| formula | space group | system | functional | result |
|---|---|---|---|---|
| Ni-Ga-Al compound Ni<sub>2</sub>Ga<sub>2</sub>Al | No. 164 | -0.5% equibiaxial strain in (0001) | DFT-HSE06 | DOS near E<sub>F</sub> (about ±0.2 eV) 0.209 states/eV per atom; strain energy 0.655 meV atom⁻¹; avg. in-plane stress (+ = tension) -1.587 GPa |
| Nb-Cu-Al compound Nb<sub>3</sub>Cu<sub>2</sub>Al | No. 123 | - | DFT-r2SCAN | DOS near E<sub>F</sub> (about ±0.2 eV) 0.615 states/eV per atom; direction-averaged Drude plasma frequency 5.146 eV; unscreened plasma energy in the basal plane 6.107 eV; c-axis Drude plasma frequency 2.198 eV; direction-averaged ρλ 10.75 10⁻¹⁶ Ω m²; resistivity–mean free path product in the basal plane 7.720 10⁻¹⁶ Ω m² |
| LuNiGa | P-6m2 | on the lattice of LaNiGa | DFT-r2SCAN | DOS near E<sub>F</sub> (about ±0.2 eV) 0.768 states/eV per atom; average electron speed at the Fermi level 5.304 10⁵ m/s; max. atomic spin moment m<sub>s</sub> 0.000 Bohr magnetons |
| Cl<sub>2</sub>Fe<sub>2</sub>OS<sub>2</sub>Sr<sub>2</sub> | No. 139 | - | DFT-PBEsol | DOS near E<sub>F</sub> (about ±0.2 eV) 0.425 states/eV per atom; spin polarisation near the Fermi level -62.29 %; max. atomic spin moment m<sub>s</sub> 3.347 Bohr magnetons |
| AsGa<sub>5</sub>N<sub>2</sub>Sb<sub>2</sub> | No. 8 | - | DFT (LDA) | DOS near E<sub>F</sub> (about ±0.2 eV) 0.086 states/eV per atom |
| GaN<sub>2</sub>SbSc<sub>4</sub> | No. 187 | - | DFT-PBEsol | DOS near E<sub>F</sub> (about ±0.2 eV) 0.450 states/eV per atom; G<sub>VRH</sub> 74.66 GPa; Young's modulus (Voigt–Reuss–Hill average) 185.1 GPa; single-crystal elastic constant C11 219.9 GPa; single-crystal elastic constant C12 72.53 GPa; single-crystal elastic constant C13 64.19 GPa |
| Ba4SbAs | P4/mmm | - | HSE12 | DOS near E<sub>F</sub> (about ±0.2 eV) 0.410 states/eV per atom; G<sub>VRH</sub> 12.39 GPa; Young's modulus (Voigt–Reuss–Hill average) 32.30 GPa; single-crystal elastic constant C11 43.17 GPa; single-crystal elastic constant C12 24.82 GPa; single-crystal elastic constant C13 14.36 GPa |
| ordered NiGa<sub>0.5</sub>Al<sub>0.5</sub> | No. 123 | - | revTPSS | DOS near E<sub>F</sub> (about ±0.2 eV) 0.424 states/eV per atom; average electron speed at the Fermi level 6.985 10⁵ m/s |